First-principles data

Sn2TiTe6 [P-3m1] was studied in HSE06+D3(BJ), where its formation energy equals -0.34 eV per atom.
Within B3PW91, KMgTlF₄ [I4mm, tetragonal] is found to have a calculated band gap of 5.57 eV.
GeSi3 [P2/m] (-1% biaxial strain in the (010) plane) was studied in HSE06, where its longest distance from Si to its first shell of neighbours equals 2.395 Å and its strain normal to the (010) plane equals 0.465 %.
Within r²SCAN, Ga₂CO [P-4m2, tetragonal] is found to have a formation energy of -0.73 eV per atom.
Sc₃Pd₂Ni [P4/mmm, tetragonal] was studied in HSE03, where its density of states within about 0.2 eV of the Fermi level equals 0.525 states/eV per atom.
2H-tungsten diselenide (-2% uniaxial deformation along [0001]) was studied in DD-RSH-CAM, where its calculated band gap equals 1.33 eV. As measured, unstrained WSe2 (layer-type, P63/mmc) has a band gap of 1.2 eV.
Ti₂Ir₂BiSb [P-4m2, tetragonal] was studied in optB88-vdW, where its hole mass (harmonic mean over directions) equals 0.467 m_e.
c-boron nitride (+3.6% uniaxial deformation along [001]) was studied in PBEsol, where its energy relative to the unstrained cell equals 16.43 meV/atom and its uniaxial stress, positive in tension equals 26.18 GPa.